First-principles data

optB88-vdW gives Te4As3PS2 (#8) (remark: doubtful: it includes the strain energy of another functional's geometry) a formation energy from the elements of -0.05 eV/atom.